## monoclinic CaO₆P₂ [#15]
DFT-r2SCAN results
formation enthalpy: -2.7 eV/atom
lab value: CaO6P2 (amorphous): formation enthalpy -587 kcal/mol (298 K)

## rhombohedral CCe₂I₂ [#166]
r2SCAN+rVV10 results
formation enthalpy: -1.1 eV/atom

## hexagonal Al₂Ir₃Y [#191]
DFT-r2SCAN results
formation enthalpy: -0.9 eV/atom

## Yb2Pd6In13 [C2/m]
DFT-r2SCAN results
formation enthalpy: -0.6 eV/atom

## rhombohedral AgAuPt₂Sc₄ [#166]
DFT-r2SCAN results
formation enthalpy: -0.9 eV/atom

## tetragonal InPd₈ [#139]
DFT-r2SCAN results
formation enthalpy: -0.2 eV/atom

## rhombohedral Br₆Pb₂Sr [#166]
r2SCAN+rVV10 results
formation enthalpy: -1.5 eV/atom

## SrTiF5 [P21/c]
r2SCAN+U results
formation enthalpy: -3.9 eV/atom